First-principles data

| Compound | Symmetry | System | Method | Remark | Result |
|---|---|---|---|---|---|
| V2AlC | P63/mmc | interstitial Mn | RPBE on r2SCAN geometries | not checked against measurements | solution energy of Mn relative to bulk Mn 3.21 eV |
| (110) surface of RuAl with 1.0 terrace Br per nm² | - | etch step *Ru + *Br → RuBr(g) (the Ru is an adatom, and takes Br from the terrace), A = 1.00 nm² per surface cell | RPBE//r2SCAN+rVV10 | not checked against measurements; its electronic state is in doubt; r2SCAN+rVV10's magnetism here may be an artefact | surface reaction energy before product desorption -0.37 eV |
| β-ZrF4 (-111) surface | - | reaction ZrH2* + 2 F* → Zr vacancy + ZrH2F2(g) at a top Zr atom (originally bonded to 6 F), A = 1.80 nm² per surface cell | HSE06-D3(BJ)//r2SCAN+rVV10 | not checked against measurements | E_des(etch product) 2.83 eV |
| adsorbed Mo(CO)6 on clean AlN(10-10) | - | molecularly adsorbed at 1.08 per nm² | RPBE-D3//r2SCAN+rVV10 | not checked against measurements; a bond of the surface opens | Ead (negative values indicate attraction to the surface) -2.99 eV |
| O vacancy near the interface of amorphous Al2O3 on monolayer MoS2 | - | 1.5 angstroms inside the Al2O3 (amorphous) from interface 1 | TASK | one site in one model; one charge is only metastable; includes a wider rearrangement of the stack; a lower structure may be missing; the same calculation in HSE06 missed its lab check | trap energy above the valence band of 1L MoS2, +2/+1 transition 4.24 eV; trap energy above the valence band of 1L MoS2, +2/0 transition 3.15 eV |
| SiH2Cl2 adsorbed on fluorinated wurtzite ZnO(0001), with 5.6 bridging F per nm² | - | coverage 0.92 per nm², intact | rev-vdW-DF2//r2SCAN+rVV10 | not checked against measurements; the slab has an unscreened polarization field; at best metastable, as a reacted form is lower in r2SCAN+rVV10; a bond of the surface opens | Ead (negative values indicate attraction to the surface) -0.88 eV |
| interstitial O near the interface of amorphous Al2O3 on amorphous In3GaZn2O8 | - | 2.5 Å into the amorphous In3GaZn2O8 from interface 2, bonded to 1 Ga + 2 In + 1 Zn at charge +1, bonded to 3 In + 1 Zn at charge -2 | HSE06 | one site in one model; the defect moves or rebonds away from this site; this method missed its lab check | isotropic hyperfine coupling constant A_iso of the 17O nucleus with the most spin density, charge state +1 -49.4 MHz |
| the reaction Al(C2H5)Cl2* → Al(C2H5)Cl* + Cl* on Al-terminated Ni2Al3(10-11) | - | - | rev-vdW-DF2 | - | Al-Cl separation at the saddle point for the dissociating bond 3.42 Å; TS imaginary mode frequency with a frozen slab (absolute value) 69 cm^-1; Bader charge on the adsorbate in the transition state (net) -1.46 e; E_ZPE(TS) − E_ZPE(IS) -0.02 eV |
| P3̅m1 HfS2 with Cl at 6.2×10²⁰ cm⁻³ on 2.08% of S sites | - | bulk layered structure, periodically repeated neutral impurities, r2SCAN+rVV10 lattice of the pure host, spin-orbit coupling not included | r2SCAN on r2SCAN+rVV10 geometries | the same calculation in HSE06 missed its lab check | calculated Δ(EC − EV) on doping for the host-like band edges 0.035 eV |
| ferroelectric orthorhombic HfO2 | - | (C_O + V_O) complex, charge +3, spin 1/2, on the O site with 3 Hf at a mean 2.10 Å and the O site with 4 Hf at a mean 2.18 Å, about C1 symmetry, nucleus: C with 1 O at 1.40 Å and 3 Hf at 2.20 to 2.50 Å, part of the defect and with the most spin | r2SCAN on HSE06 geometries | the electron may be partly the host's own; in a test radical the isotropic part was over 25% off the all-electron value | carbon-13 contact hyperfine coupling 122 MHz; ¹³C anisotropic hyperfine parameter b (A∥ = a + 2b) 64.2 MHz |
| hydrogen-terminated Ge(001)-2×1 surface | - | neutral N atom on Ge's site, lateral cell area of 1.28 nm² | RPBE//r2SCAN+rVV10 | r2SCAN+rVV10 missed its lab check; may include the trapping of the dopant's carrier | layer-9-to-top-layer segregation energy, negative values favour segregation -1.43 eV; layer-9-to-layer-3 segregation energy, beneath-dimer-row position, negative values favour segregation -0.45 eV; segregation energy from the ninth to the fourth atomic layer (under a dimer row), negative if favourable -0.25 eV; ΔE_seg (L9 → L6), <0 favourable -0.02 eV; E_seg (layer 9 → layer 1), with that site's H released as ½ H2(g), negative if favorable -1.17 eV |
| a single Mg adatom on Si(111), with one Cl on each top Si atom | - | - | r2SCAN+rVV10 | the adatom is metastable, as it's lower once it enters or rearranges the surface | distance to the closest Cl atom at the energetically most favorable site 2.37 Å; height above the topmost atom of the clean surface at the most stable adsorption site -0.48 Å; Bader charge q in the most favorable site 1.68 e; magnitude of the Hirshfeld atomic spin population N↑ − N↓ of the adatom at the minimum-energy site 0.00 μB |
| 4H-SiC | - | (Sc_Si + C_i) complex, 4H polytype, charge 0, Cs symmetry, local vibrational mode: the only one, mainly a stretch of C-C | PBEsol at r2SCAN's lattice | - | harmonic frequency ω 1602 cm^-1 |
| bilayer of GaSe-type Ga2SeTe (Se-Ga-Ga-Te from the bottom) on SnSe2 in AbC BaaB stacking | - | stacking sequence read from the bottom up, capital letters denote anions, lattice-matched by strain | r2SCAN+rVV10 | not checked against measurements | energy relative to AbC AccA stacking 1.98 meV per unit cell; van der Waals gap (distance between facing atomic planes) 3.178 Å; Δφ (electrostatic potential in vacuum, above minus below) 369.6 mV; rigid-layer shear (C) mode frequency 14.0 cm^-1; ω_LBM (rigid layers) 24.0 cm^-1; sheet density of electrons donated by the lower layer to the upper layer -0.94 ×10¹² cm⁻² |
| S-substituted AlN (P63mc, N-site dopant fraction 2.78%, dopant concentration 1.3×10²¹ cm⁻³) | - | neutral dopant array, unrelaxed cell (undoped r2SCAN lattice), site symmetry m, SOC off | TASK on r2SCAN geometries | not checked against measurements; other states lie between the host-like edges | calculated Δ(EC − EV) on doping for the host-like band edges 0.049 eV |
| complex of MoH4Cl with SiH3Cl formed when MoH3Cl2 and SiH4 exchange ligands in the gas phase | - | total electron spin 1/2 | ωB97X-D3(BJ) | - | bond order (Mayer) of the longer extra molybdenum–hydrogen bond joining the two reactants 0.18; additional inter-reactant H–Si bond distance 2.03 Å; MBO(H–Si) for the additional bond between reactants 1 and 2 0.21; sum of Hirshfeld atomic charges Σq over the fragment from reactant 1 -0.12 e; fragment spin population of reactant 1 0.87 |
| abstraction reaction Cl + Cu(Me-amd) → HCl + Cu(CH3NC(CH3)NCH2) (gas phase) | - | Me-amd: N,N'-dimethylacetamidinate | ωB97X-D3(BJ) | - | length of the reacting C–H bond in the first reactant 1.10 Å; MBO(C–H) for the reacting bond in the first reactant 0.97; Hirshfeld charge q_Cu in reactant 1 0.38 e; reaction-centre C charge in the first reactant by Hirshfeld partitioning -0.08 e |
| dimerized Ge(100)-(2×1) surface with one Cl per dimer atom, after 12.5 O/nm² are adsorbed | - | A = 1.28 nm² per surface cell | r2SCAN+rVV10 | a rebuilt layer, which a real surface needn't reach | initial mean Bader charge of surface Ge later bonded to 2 added O 0.17 e; ⟨q_Bader⟩ after modification, surface Ge coordinated by 2 added O 1.44 e; starting mean length of the surviving Ge–Ge back bonds at surface Ge to which 2 added O will be bonded 2.459 Å; ⟨d(Ge–Ge)⟩ of the intact back bonds after modification for surface Ge bonded to 2 of the added O atoms 2.438 Å |
| cubic Y2O3 | No. 206 | vanadium-for-Y substitution, on Y bonded to 6 O at 2.28 Å on average, magnetization 1 μB per cell at charge +1 and 2 μB per cell at charge 0 | HSE06 | the host also self-traps holes; such energies were too low in their lab check | photon energy of vertical emission on hole capture at charge 0, if radiative 1.40 eV; vertical optical transition energy for hole ionization at q = +1 3.80 eV |
| CH3CHI adsorbed on Mo(110) precovered with 8.9 Cl per nm² | - | 1.12 nm² cell | optB88-vdW//rev-vdW-DF2 | the same calculation in rev-vdW-DF2 missed its lab check on clean surfaces; the layer rearranges into a higher form than its reference, and a lower one may exist | formation energy relative to CH4(g), HI(g) and H2(g) 2.47 eV |
| strontium and hafnium co-doped AlN, hexagonal BN-like polymorph with planarity enforced, 4.17% and 4.17% of cation sites respectively | - | zero stress, one Al44Sr2Hf2N48 special quasirandom structure (SQS) | r2SCAN+rVV10 | not checked against measurements | total energy difference with respect to the wurtzite phase 236.8 meV per formula unit |
| amorphous In-Ga-Zn oxide (In:Ga:Zn = 3:2:1) | - | 12 O atoms (those within 4 Å of the defect) at an O vacancy (charge +2; the missing O was bonded to 3 In; nearest metals In at 2.0 Å, In at 2.3 Å, In at 2.4 Å, Ga at 3.1 Å and Ga at 3.4 Å) | r2SCAN | not checked against measurements; a learned potential made the glass; without the cell's charged background, about 0.2 eV higher per unit of positive charge | mean O 1s binding energy shift in the initial-state approximation, relative to the same atoms without the defect 0.11 eV |
| NbCl5 + Si2Cl6 → Nb(SiCl3)Cl4 + SiCl4 (silylation, gas phase) | - | - | PW6B95-D3(BJ)//ωB97X-D3(BJ) | not checked against measurements | ΔH_rxn at 298 K 1.6 kJ mol⁻¹ |
| ligand redistribution RhF6(g) + SiH(CH3)3(g) → RhHF5(g) + SiF(CH3)3(g) | - | - | CCSD(T)//ωB97X-D3(BJ) | not checked against measurements; a large T1 diagnostic; a species has a lower, rearranged form | ΔH_rxn at 298 K -200.0 kJ mol⁻¹ |
| amorphous phase of In-Ga-Zn-O with 2:3:1 cation stoichiometry | - | O atom (bonded to 2 Ga and 2 Zn at 1.89 to 2.05 Å), sample 6, generated by quenching, no defect introduced | r2SCAN with semicore states | such values missed their lab check; a learned potential made the glass | C_Q(¹⁷O) -1.56 MHz |
| monoclinic ZrO2 | P21/c | F on O's site next to Nb on Zr's site, charge 0, spin 1, on the O site with 3 Zr at a mean 2.09 Å, about C1 symmetry, nucleus: Nb with 6 O at 2.09 to 2.28 Å and 1 F at 2.22 Å, part of the defect and with the most spin | PBEsol on HSE06 geometries | transition-metal guests' couplings missed their lab check; the orbital term is left out, and may be large | dipolar ⁹³Nb hyperfine coupling T (A∥ = A_iso + 2T) -23.7 MHz |
| Al2Pt | No. 225 | point defect Ar_i, Ar replaces Pt and the displaced Pt goes off-lattice (lowest-energy site), 8 Al/1 Pt neighbours, vs. Ar gas | PBEsol on rescaled r2SCAN geometries | not checked against measurements; the lowest interstitial has a host atom off its site, which may take a high barrier to reach; in the undisturbed crystal it would dissolve less, bind to vacancies much more strongly and perhaps move faster | dissolution energy neglecting zero-point vibrations 4.49 eV; solution energy E_sol with r²SCAN ZPE 4.52 eV |
| pristine Ru(0001) | - | Si atom (bonded to 3 O and C) of intact adsorbed Si(nPr)(OMe)3, adsorbed at an areal density of 0.63/nm² | r2SCAN ΔSCF on r2SCAN+rVV10 geometries | not checked against measurements | core-level Si 2p3/2 binding-energy shift (relative to Si bonded to 3 O and C in gaseous Si(nPr)(OMe)3, after adding the adsorbate-free surface's work function) 0.47 eV; initial-state part of the Si 2p3/2 shift (relative to Si bonded to 3 O and C in gaseous Si(nPr)(OMe)3, after adding the adsorbate-free surface's work function) 2.33 eV; final-state (screening) part of the Si 2p3/2 shift (relative to Si bonded to 3 O and C in gaseous Si(nPr)(OMe)3, after adding the adsorbate-free surface's work function) -1.86 eV |
| Au diffusion along the Σ11 (113)[1-10] symmetric tilt grain boundary in fcc Rh | - | - | r2SCAN | this method missed its lab check | ΔE_sub of Au relative to the most stable Au state there 0.00 eV; relative stability of the Au_Rh–V_Rh pair (energy above the most stable Au state there) 1.28 eV |
| R3m γ-InSe with 3.12% As_Se (As concentration 5.3×10²⁰ cm⁻³) | - | bulk layered crystal, periodic neutral dopants, site beside 3 In (lower half of its layer, along z), undoped r2SCAN+rVV10 lattice, site symmetry 3m, no SOC | r2SCAN on r2SCAN+rVV10 geometries | not checked against measurements; another form is close in energy, and other methods may prefer it | depth of the Fermi level below the VBM 0.275 eV; εc − εF 1.006 eV |
| amorphous phase of In-Ga-Zn-O with 1:2:1 cation stoichiometry | - | H atom (neighbours Zn at 1.66 Å (which has 3 O), In at 1.87 Å (5 O); nearest O at 2.69 and 2.70 Å) at an O vacancy holding one H (charge +1; as H on metal; the missing O was bonded to 1 In and 2 Zn; nearest metals Zn at 1.9 Å, In at 1.9 Å, Zn at 1.9 Å, Ga at 3.5 Å and Ga at 3.7 Å) | r2SCAN | such values missed their lab check, which had only other elements; a learned potential made the glass; includes a lasting rearrangement of the glass | ²H C_Q 0.074 MHz; asymmetry parameter of the nuclear quadrupole interaction 0.10 |
| free-standing single layer of 1T-SnS2 with one adsorbed oxygen atom | - | - | dielectric-dependent range-separated hybrid r2SCAN | the defect holds the carrier little better than the perfect sheet does; the same atoms are lower as another defect; one charge is never the lowest in HSE06 (negative U); such values missed their lab check | (0/+) CTL above the VBM 0.06 eV |